{"formula": "4H-carborundum", "case": "Ge(C) defect, 4H phase, 1×10²⁰ cm⁻³ neutral defects on C h sites", "xc": "r2SCAN + T-matrix and Boltzmann transport", "remark": "this method missed its lab check", "average phonon-defect scattering rate at 2 THz due to force-constant changes only [ns⁻¹]": 0.068, "average phonon-defect scattering rate at 3 THz due to force-constant changes only [ns⁻¹]": 0.35, "average phonon-defect scattering rate at 4 THz due to force-constant changes only [ns⁻¹]": 1.2, "average phonon-defect scattering rate at 6 THz due to force-constant changes only [ns⁻¹]": 8.9, "average phonon-defect scattering rate at 8 THz due to force-constant changes only [ns⁻¹]": 99, "average phonon-defect scattering rate at 12 THz due to force-constant changes only [ns⁻¹]": 72}